Simulation summary

Task: estimate the PBEsol result for Al4AsSbBi2 (P2/m).
Answer: shortest distance from Al to its first shell of neighbours 2.660 Å and longest distance from Al to its first shell of neighbours 3.047 Å

Task: estimate the r2SCAN result for GaAl2Zn6V3 (C2/m).
Answer: shortest distance from Al to its first shell of neighbours 2.660 Å and longest distance from Al to its first shell of neighbours 2.704 Å

Q: What does r2SCAN give for Al2B3As3Sb2 (Imm2) (at a pressure of 8 GPa)?
A: The shortest distance from Al to its first shell of neighbours is 2.352 Å.

Task: estimate the HSE06 result for AlWO4 (C2/m).
Answer: shortest distance from Al to its first shell of neighbours 1.886 Å and longest distance from Al to its first shell of neighbours 1.914 Å

Task: estimate the r2SCAN result for theta-Al2O3.
Answer: shortest distance from Al to its first shell of neighbours 1.754 Å and longest distance from Al to its first shell of neighbours 1.997 Å

Q: What does r2SCAN give for Al5GaP5As (Cm)?
A: The shortest distance from Al to its first shell of neighbours is 2.366 Å and the longest distance from Al to its first shell of neighbours is 2.435 Å.

Task: estimate the r2SCAN result for Al2In2N3As (Pm).
Answer: shortest distance from Al to its first shell of neighbours 1.905 Å and longest distance from Al to its first shell of neighbours 1.968 Å

Task: estimate the r2SCAN result for Ga2AlInAs3Sb (Cm).
Answer: shortest distance from Al to its first shell of neighbours 2.457 Å and longest distance from Al to its first shell of neighbours 2.630 Å